transition-state theory on rev-vdW-DF2//r²SCAN+rVV10 predicts that H2O adsorbed on a full inhibitor layer of HCOOH (bound by HCOOH → CHO2* + ½ H2; 7.6 per nm²) on clean (0001) facet of Ru (1.57 nm² supercell, gas pressure 10 Pa) (remark: r2SCAN+rVV10 missed its lab check on layers' densities and losses) has a log10 θeq of the intact molecule at 250 °C, neglecting reactions of -5.5.
transition-state theory on r²SCAN+rVV10 predicts that RuO4 adsorbed on a full inhibitor layer of 2,2,6,6-tetramethyl-3,5-heptanedione (enol) (bound by Hthd + NH2* → C11H19O2* + NH3; 1.7 per nm²), less one molecule per cell, on a-Si3N4 slab terminated by NH2 (4.3 nm⁻²) and NH (4.3 nm⁻²) (1.16 nm² supercell, gas pressure 10 Pa) (remark: not checked against measurements; one patch of a glass that a learned potential made; the reference layer relaxed to a lower form; the slab has a lower form; with estimated vibrations) has a log10 θeq of the intact molecule at 250 °C, neglecting reactions of -4.7.
transition-state theory on r²SCAN+rVV10 gives MoCl5 adsorbed on a full inhibitor layer of butylphosphonic acid (bound by BuPO3H2 → PC4H10O3* + ½ H2; 5.4 per nm²), less one molecule per cell, on clean (110) facet of W (1.48 nm² supercell, gas pressure 10 Pa) (remark: not checked against measurements; the adsorbed precursor is ionized, so this holds only at about one per cell; the reference layer relaxed to a lower form; with estimated vibrations) a log10 θeq of the intact molecule at 400 °C, neglecting reactions of 0.0.
transition-state theory on r²SCAN+rVV10 gives bis(cyclopentadienyl)dihydridomolybdenum adsorbed on OH-terminated amorphous Al2O3 (7.2 OH nm⁻²) (1.11 nm² supercell, gas pressure 10 Pa) (remark: not checked against measurements; one patch of a glass that a learned potential made; the slab has a lower form) a log10 θeq of the intact molecule at 250 °C, neglecting reactions of -3.5.
transition-state theory on r²SCAN+rVV10 gives tetrakis(dimethylamido)hafnium adsorbed on a full inhibitor layer of hexafluoroacetylacetone (enol) (bound by Hhfac + OH* → C5HO2F6* + H2O; 2.5 per nm²) on OH-terminated amorphous HfO2 (6.7 OH nm⁻²) (1.19 nm² supercell, gas pressure 10 Pa) (remark: not checked against measurements; one patch of a glass that a learned potential made; with estimated vibrations) a log10 θeq of the intact molecule at 250 °C, neglecting reactions of -9.6.
transition-state theory on ωB97M-V//r²SCAN+rVV10 predicts that (cyclopentadienyl)trimethoxohafnium adsorbed on Si(100)-(2×1), with one H on each dimer atom (1.18 nm² cell, gas at 10 Pa) (remark: not checked against measurements) has a log10 θeq of the intact molecule at 250 °C, neglecting reactions of -9.8.
transition-state theory on optB88-vdW//r²SCAN+rVV10 gives BCl3 adsorbed on clean Si0.5Ge0.5(100)-p(2×2) with buckled dimers (1.22 nm² supercell, gas pressure 10 Pa) (remark: not checked against measurements; one random arrangement of the alloy) a log10 θeq of the intact molecule at 250 °C, neglecting reactions of -7.3.
transition-state theory on HSE06-D3(BJ)//r²SCAN+rVV10 predicts that tetrakis(dimethylamido)hafnium adsorbed on a full inhibitor layer of butyl(dimethylamino)dimethylsilane (bound by SiMe2(nBu)(NMe2) + H* → SiC6H15* + C2H7N; 2.1 per nm²), less one molecule per cell, on amorphous SiO2 with 4.1 OH per nm² (1.45 nm² cell, gas at 10 Pa) (remark: not checked against measurements; one patch of a glass that a learned potential made; the slab has a lower form; with estimated vibrations) has a log10 θeq of the intact molecule at 250 °C, neglecting reactions of -4.5.
transition-state theory on rev-vdW-DF2//r²SCAN+rVV10 gives tetrakis(dimethylamido)hafnium adsorbed on a full inhibitor layer of aniline (bound by aniline + OH* → C6H6N* + H2O; 3.6 per nm²), less one molecule per cell, on wurtzite CoO(0001) with 5.7 bridging OH per nm² (a model of native cobalt oxide) (1.40 nm² supercell, gas pressure 10 Pa) (remark: not checked against measurements; this method nearly closes the oxide's gap; with estimated vibrations) a log10 θeq of the intact molecule at 250 °C, neglecting reactions of -7.6.
transition-state theory on optB88-vdW//r²SCAN+rVV10 predicts that bis(ethylbenzene)molybdenum adsorbed on a full inhibitor layer of bis(dimethylamino)dimethylsilane (bound by SiMe2(NMe2)2 → SiC4H12N* + C2H6N*; 1.1 per nm²) on clean TiN(100) surface (1.78 nm² supercell, gas pressure 10 Pa) (remark: not checked against measurements; a structure isn't fully relaxed; with estimated vibrations) has a log10 θeq of the intact molecule at 250 °C, neglecting reactions of -5.7.
transition-state theory on HSE06-D3(BJ)//r²SCAN+rVV10 gives bis(cyclopentadienyl)ruthenium adsorbed on Cu2O(100) with a bridging OH density of 5.6 nm⁻², as a model of the native oxide on Cu (1.43 nm² supercell, gas pressure 10 Pa) (remark: not checked against measurements) a log10 θeq of the intact molecule at 250 °C, neglecting reactions of -4.1.
transition-state theory on r²SCAN+rVV10 gives MoCl5 adsorbed on a full inhibitor layer of butanethiol (bound by BuSH + OH* → C4H9S* + H2O; 2.7 per nm²), less one molecule per cell, on OH-terminated amorphous TiO2 (4.1 OH nm⁻²) (1.46 nm² supercell, gas pressure 10 Pa) (remark: not checked against measurements; one patch of a glass that a learned potential made; with estimated vibrations) a log10 θeq of the intact molecule at 400 °C, neglecting reactions of -1.5.
transition-state theory on r²SCAN+rVV10 predicts that tetrakis(dimethylamido)hafnium adsorbed on a full inhibitor layer of acetylacetone (enol) (bound by Hacac → C5H7O2* + ½ H2; 2.7 per nm²) on bare Cu(111) (1.48 nm² cell, gas at 10 Pa) (remark: not checked against measurements; includes a rearrangement of the surface; the inhibitors move aside, over an unknown barrier; with estimated vibrations) has a log10 θeq of the intact molecule at 250 °C, neglecting reactions of -8.0.
transition-state theory on rev-vdW-DF2//r²SCAN+rVV10 gives bis(ethylbenzene)molybdenum adsorbed on a full inhibitor layer of bis(dimethylamino)dimethylsilane (bound by SiMe2(NMe2)2 → SiC6H17N2* + ½ H2; 2.0 per nm²), less one molecule per cell, on clean (110) facet of Mo (1.54 nm² supercell, gas pressure 10 Pa) (remark: not checked against measurements; a structure isn't fully relaxed; with estimated vibrations) a log10 θeq of the intact molecule at 250 °C, neglecting reactions of 0.0.
transition-state theory on ωB97M-V//r²SCAN+rVV10 gives MoO2Cl2 adsorbed on a full inhibitor layer of acetic acid (bound by AcOH + OH* → C2H3O2* + H2O; 3.9 per nm²), less one molecule per cell, on OH-terminated amorphous Ta2O5 (4.7 OH nm⁻²) (1.27 nm² supercell, gas pressure 10 Pa) (remark: not checked against measurements; one patch of a glass that a learned potential made; the slab has a lower form; with estimated vibrations) a log10 θeq of the intact molecule at 400 °C, neglecting reactions of -1.3.
transition-state theory on rev-vdW-DF2//r²SCAN+rVV10 predicts that tetrakis(dimethylamido)hafnium adsorbed on a full inhibitor layer of acetic acid (bound by AcOH → C2H3O2* + ½ H2; 6.8 per nm²), less one molecule per cell, on clean (0001) facet of Co (1.47 nm² supercell, gas pressure 10 Pa) (remark: not checked against measurements; the inhibitors move aside, over an unknown barrier; with estimated vibrations) has a log10 θeq of the intact molecule at 250 °C, neglecting reactions of -9.1.